crystal, space group, functional, frequency of the lowest Γ-point optical mode (negative values denote imaginary frequencies) [cm⁻¹], average ε_∞, long-wavelength refractive index n_∞ averaged over polarisation directions
tetragonal ReCs3O4, I-42m, DFT-r2SCAN, 48.94, 3.261, 1.806